HSE06 on r²SCAN+rVV10 geometries run on wurtzite Al0.83Sc0.17N alloyed with Ga at 16.7% of the cation sites, fully relaxed, single Al32Sc8Ga8N48 SQS (remark: this method missed its lab check) finished: calculated energy gap (counting any defect levels) = 4.9 eV
rev-vdW-DF2//r²SCAN+rVV10 run on AlN(10-10), outermost Al atoms each bonded to one NH2, outermost N atoms each bonded to one H, reaction N-H* + MoO2Cl2 → N-MoO2Cl* + HCl (first ligand exchange), 0.93 nm² surface cell (remark: not checked against measurements) finished: reactant adsorption energy (negative if bound) = -1.36 eV, net reaction energy including product desorption, from separated reactants to separated products = -0.07 eV, reaction energy for the lowest-energy site found, between separated reactants and separated products = -0.35 eV, reaction energy from separated reactants to adsorbed products, before desorption = -1.32 eV, E_des (product) = 1.25 eV
RPBE//rev-vdW-DF2 run on Ru(EtCp) adsorbed on Ru(10-15) (remark: the same calculation in rev-vdW-DF2 missed its lab check) finished: formation energy with Ru(s), CH4(g) and H2(g) as reference states = 6.80 eV
PBE0-D3(BJ)//ωB97X-D3(BJ) run on gas-phase dissociative electron attachment e⁻ + PtMe3(OH) → PtMe2(OH) + CH3⁻ (remark: not checked against measurements) finished: thermochemical threshold Eth(0 K) = 2.11 eV
PBE0-D3(BJ) run on the gas-phase reaction ZrCp(OiPr)3 → ZrCpH(OiPr)2 + Me2CO finished: magnitude of the imaginary vibrational frequency at the first-order saddle point = 72 cm^-1, C···H separation in the TS structure for the bond undergoing scission = 2.211 angstrom, Zr···O separation in the TS structure for the bond undergoing scission = 2.446 angstrom, interatomic distance between zirconium and hydrogen in the transition state, for the bond that forms = 1.898 angstrom
scalar-relativistic r²SCAN run on neutral Mn atom interacting with a neutral Ba atom in vacuum, lowest electronic state identified finished: E_HOMO at R = 0.7 Å = -2.51 eV, E_HOMO at R = 0.8 Å = -4.21 eV, E_HOMO at R = 0.9 Å = -3.27 eV, E_HOMO at R = 1 Å = -3.41 eV, E_HOMO at R = 1.1 Å = -4.45 eV, E_HOMO at R = 1.2 Å = -4.33 eV
r²SCAN+rVV10 run on clean Co(0001), surface Co atom (bonded to 9 Co, and to 2 F of the adsorbate; 0.1 Å above the adsorbate-free surface's top heavy atom) beside reacted ClF3 (split into Cl (on Co) and 3 × F (on Co)), 1.19 nm⁻² coverage (remark: other products may be lower) finished: minimum Co–Co bond length = 2.40 angstrom, longest Co–Co bond = 2.57 angstrom, distance from Co to the nearest F atom of the adsorbate = 2.05 angstrom, max. Co-F bond length (substrate-adsorbate) = 2.06 angstrom
r²SCAN-D4/SMD//B3LYP-D4 run on aq. H2O2 oxidation of InCl2(H2O)-AsH2 (In-As bond, InAs cluster model), 3 additional explicit waters, etchant concentration 1 mol L⁻¹, via a stepwise oxidation mechanism, not the lowest route located (remark: this method missed its lab check; rough, as a constrained structure stands in for a saddle; the metal has fewer neighbors than in many solids, so may react far more easily than its film; the metal may hold too few waters; ωB97M-V's barriers on metals are below measured ones) finished: ΔG‡(25 °C, largest rise from reactants or any earlier minimum) = 60.1 kJ mol⁻¹
r²SCAN+rVV10 run on unsupported defect-free monolayer hexagonal BN carrying a single oxygen atom, in its as-landed position finished: highest harmonic vibrational frequency of the guest (sheet fixed) = 685 cm^-1, 2nd highest harmonic wavenumber of the guest with the sheet frozen = 517 cm^-1, ω_harm of the guest (3rd highest mode, frozen sheet) = 353 cm^-1
ωB97M-V/SMD//B3LYP-D4 with no outer waters run on [Co(NO3)(H2O)5]²⁺ complex in water, octahedral, singlet, ligand bound by 1 O; ligand, in any protonation state: nitrate finished: Co–ligand Wiberg bond order (O donor) = 0.41, lowest Co–OH2 Wiberg bond index = 0.34, largest Co–O(water) Wiberg bond index = 0.39
hybrid DFT (HSE06) run on N DB (backed by 2 Si) near the Si(110)/nitrided SiO2 interface, 0.3 Å into the amorphous SiO2 from interface 2, total charge +1, reaction: N-H + H in a bond of the channel → bare N + H2 (remark: one path at one site in one model; the atom ends bonded to another, not bare; a route with other bond changes is lower; not checked against measurements) finished: reverse activation energy = 1.80 eV
HSE06 on r²SCAN geometries run on amorphous In-Ga-Zn-O (In:Ga:Zn = 3:1:1), O atom (bonded to 2 In and 1 Ga; 2.81 Å from the defect) at an O vacancy (charge +2; the missing O was bonded to 3 In; nearest metals In at 2.6 Å, In at 2.6 Å, In at 2.7 Å, In at 3.1 Å and In at 3.5 Å) (remark: such values missed their lab check; a learned potential made the glass) finished: ¹⁷O quadrupolar coupling constant C_Q = -5.71 MHz
RPBE//rev-vdW-DF2 run on reaction MoHCp2* → MoH(Cp)* + (Cp)* on Mo(110) (remark: the saddle has no imaginary mode on a rigid slab) finished: intrinsic activation energy of the surface step, from the adsorbed reactant = 0.16 eV
hybrid DFT (HSE06) run on SiO2/4H-SiC (polar faces, model 2), Si atom (bonded to 4 O at 1.59 to 1.62 Å; 4.7 Å into the amorphous SiO2 from the interface at the Si face (0001) of 4H-SiC) in a stack (remark: one small model of the interface) finished: q_IAO(Si) in the ground state = 1.85 e
HSE06 on r²SCAN geometries run on amorphous In-Zn oxide (In:Zn = 1:2), In atom (bonded to 6 O; 2.37 Å from the defect) at an O vacancy (charge +2; the missing O was bonded to 4 In; nearest metals In at 2.4 Å, In at 2.4 Å, In at 2.5 Å, In at 2.7 Å and Zn at 3.0 Å) (remark: such values missed their lab check, which had only other elements; a learned potential made the glass; the structure isn't a minimum in HSE06) finished: ¹¹⁵In NQCC (C_Q) = 140 MHz
scalar-relativistic r²SCAN run on neutral Zn atom interacting with a neutral Ir atom in vacuum, spin treatment: unrestricted, state: lowest found finished: ⟨S²⟩ at 0.35 Å = 0.75, ⟨S²⟩ at 0.4 Å = 0.75, ⟨S²⟩ at 0.45 Å = 0.75, ⟨S²⟩ at 0.5 Å = 0.75, ⟨S²⟩ at 0.6 Å = 0.75, ⟨S²⟩ at 0.7 Å = 0.76
harmonic transition-state theory on r²SCAN+rVV10//rev-vdW-DF2 run on decomposition of surface-bound PH2 to surface-bound PH and hydrogen adatom on Rh(111) (remark: the same calculation in rev-vdW-DF2 missed its lab check on barriers; the saddle is mainly another motion than the bond's breaking; the slab's lower magnetic state isn't used) finished: log10 of the forward rate constant in s⁻¹ at 200 °C = 12.6, log10 of the forward rate constant in s⁻¹ at 300 °C = 12.6, log10 of the forward rate constant in s⁻¹ at 400 °C = 12.6, log10 of the site-normalized backward rate constant in s⁻¹ at unit coverages, 300 °C = 5.3
ωB97M-V/SMD//B3LYP-D4 run on third transition state in the aqueous cleavage of the Si-Si bond of Si(OSiH3)3-SiH3 (a cluster model of silicon under its native oxide) by HF2⁻, 3 further explicit waters, etchant at 1 mol/L, associative path; at this point: 2 H transfers finished: central Si atomic charge (IAO) = 2.00 e, IAO charge q(Si) of the leaving atom = -0.14 e
DD-r²SCAN run on m-zirconium dioxide, sulfur substitutional on oxygen (S_O), ground-state structure at each charge state q (remark: not checked against measurements) finished: defect relaxation volume in charge state +2 at EF = E_VBM = 5.6 Å3, relaxation volume for q = +2, EF at the CBM = 6.2 Å3, ∂E^f/∂ε_biax, (001) plane, tensile ε > 0, q = +2, EF = VBM = -186 meV/%, strain derivative of the defect formation energy under uniaxial tension along [100], charge state +2, Fermi level at the VBM = 7 meV/%
RPBE run on Bi at the Cu(111)/α-Al2O3(0001) coincidence interface with Al-terminated α-Al2O3, 0.72 nm² of interface per solute atom, surface cell ratio 13:4, relative rotation 13.9°, residual Al2O3 strain -4.2% / -4.2% (remark: not checked against measurements; an idealized interface, with no sites tried inside the Al2O3; the cell's two interfaces act on each other across the thin layer) finished: ΔE_seg for the most stable segregation site, bulk Cu substitutional reference (negative = attractive) = -1.34 eV
ωB97M-V//ωB97X-D3(BJ) run on gaseous Ga(AsH3), name: (arsine)gallium (remark: not checked against measurements) finished: IP_vert = 5.43 eV, IE_ad = 5.33 eV, EA_vert = 0.18 eV, AEA = 0.31 eV, first VDE of the corresponding monoanion = 0.35 eV
ωB97M-V//ωB97X-D3(BJ) run on reaction SiHI2(g) → SiHI(g) + I(g) (remark: not checked against measurements) finished: BDE at 0 K = 1.73 eV
DFT (r2SCAN) run on amorphous InZnO_x (In/Zn = 1/5), In atom (with a share of the trapped electrons; neighbours O at 2.09, 2.22, 2.23 and 2.31 Å; nearest metal In at 2.80 Å; 2.11 Å from the defect) at an O vacancy holding one H (charge -1; as H on metal; the missing O was bonded to 3 In; nearest metals In at 2.1 Å, In at 2.1 Å, In at 2.3 Å, In at 3.5 Å and Zn at 3.5 Å) (remark: a learned potential made the glass; it may ionize in a larger cell; metals trap two of the electrons, and in HSE06 such forms are almost never as stable as charge +1) finished: change in atomic-sphere s occupancy Δns (same atom, with the defect minus without) = 0.10
DFT (r2SCAN) run on W(110)/a-HfO2/W(110), W atom (bonded to 1 O at 2.29 Å, 10 W at 2.60 to 3.35 Å and 1 Hf at 2.73 Å; in the electrode's outer plane) in a stack (remark: one small model of the interface; the stack has a lower, rebuilt form) finished: ground-state Bader charge of W = -0.08 e